First-principles data

| Compound | Space group | System | Theory | Remark | Result |
|---|---|---|---|---|---|
| InSiTe$_3$ | - | sheet | GLLB-SC | - | directionally averaged hole effective mass (harmonic mean) 0.358 m0 |
| triclinic SrPS$_4$ | P$\bar{1}$, no. 2 | - | r²SCAN+rVV10 | - | directionally averaged hole effective mass (harmonic mean) 0.807 m0 |
| monoclinic Si$_3$GeS$_4$ | C2, no. 5 | - | EV93 | - | directionally averaged hole effective mass (harmonic mean) 0.447 m0 |
| monoclinic Ba$_2$Sn$_3$O$_8$ | C2/m, no. 12 | - | DFT-PBEsol | - | directionally averaged hole effective mass (harmonic mean) 2.096 m0; median optical excitation energy 8.425 eV |
| monoclinic Hf$_2$TeS$_3$Cl$_4$ | Cm, no. 8 | - | DFT (LDA) | - | directionally averaged hole effective mass (harmonic mean) 1.509 m0 |
| AlInGa6Te4Se4 | P1 | - | DFT (LDA) | - | directionally averaged hole effective mass (harmonic mean) 0.310 m0 |
| rhombohedral NaInSe$_2$ | R$\bar{3}$m, no. 166 | - | DFT-HSE06 | - | directionally averaged hole effective mass (harmonic mean) 0.567 m0 |
| monoclinic ScBi$_2$SbSe$_6$ | Cm, no. 8 | sheet, 2-layer slab | DFT-r2SCAN | - | directionally averaged hole effective mass (harmonic mean) 0.816 m0 |
| orthorhombic InAlS$_2$ | Pnma, no. 62 | - | rev-vdW-DF2 | - | directionally averaged hole effective mass (harmonic mean) 0.514 m0 |
| orthorhombic SiP2 | Pnma | - | rVV10 | - | directionally averaged hole effective mass (harmonic mean) 0.653 m0 |
| orthorhombic Zn$_2$HgS$_3$ | Cmc2$_1$, no. 36 | - | DFT (LDA) | - | directionally averaged hole effective mass (harmonic mean) 0.256 m0 |
| hexagonal Na$_3$Sr$_3$AsSb$_2$ | P$\bar{6}$2m, no. 189 | - | WC | - | directionally averaged hole effective mass (harmonic mean) 0.218 m0 |
| orthorhombic Mg$_4$N$_2$HF | Imma, no. 74 | - | SCAN+rVV10 | doubtful | directionally averaged hole effective mass (harmonic mean) 0.982 m0 |
| orthorhombic Cs$_2$AgAuCl$_5$F | Fmm2, no. 42 | - | DFT-r2SCAN | - | directionally averaged hole effective mass (harmonic mean) 0.547 m0; ΔE$_{mix}$ vs. I4/mmm Cs$_2$AgAuF$_6$ and I4/mmm Cs$_2$AgAuCl$_6$ 11.00 meV atom⁻¹ |
| orthorhombic PbCd$_3$SSe$_3$ | Pmm2, no. 25 | - | BLYP | doubtful | directionally averaged hole effective mass (harmonic mean) 0.994 m0 |
| triclinic YPSe$_4$ | P$\bar{1}$, no. 2 | - | r²SCAN+D3(BJ) | doubtful | directionally averaged hole effective mass (harmonic mean) 1.137 m0 |
| orthorhombic KTlCdSiS$_4$ | I222, no. 23 | - | mBJ | - | directionally averaged hole effective mass (harmonic mean) 2.078 m0 |
| monoclinic K$_2$HSBr | P2$_1$/m, no. 11 | - | PBEsol+D3(BJ) | - | directionally averaged hole effective mass (harmonic mean) 1.841 m0 |
| tetragonal Ba$_2$AsH | P4/nmm, no. 129 | - | mBEEF | - | directionally averaged hole effective mass (harmonic mean) 0.509 m0 |
| tetragonal MgB$_2$S$_4$ | I4/m, no. 87 | - | OFR2 | - | directionally averaged hole effective mass (harmonic mean) 0.695 m0 |
| cubic Sr$_8$N$_4$O | F$\bar{4}$3m, no. 216 | - | DFT (LDA) | - | directionally averaged hole effective mass (harmonic mean) 0.521 m0 |
| BiSbSe4 | P-1 | - | r²SCAN+D3(BJ) | doubtful | directionally averaged hole effective mass (harmonic mean) 0.812 m0 |
| monoclinic Mg$_2$Ge$_2$PSbAs$_2$ | C2, no. 5 | - | PBEsol+D3 | - | directionally averaged hole effective mass (harmonic mean) 0.139 m0; ΔE$_{mix}$ vs. C2 Mg$_2$Ge$_2$PAs$_3$ and C2 Mg$_2$Ge$_2$PSb$_3$ 3.398 meV atom⁻¹ |
| In6Al3GaP10 | C2 | - | DFT-r2SCAN | - | directionally averaged hole effective mass (harmonic mean) 0.258 m0; ΔE$_{mix}$ vs. I$\bar{4}$m2 In$_3$Ga$_2$P$_5$ and I$\bar{4}$m2 In$_3$Al$_2$P$_5$ 0.670 meV atom⁻¹ |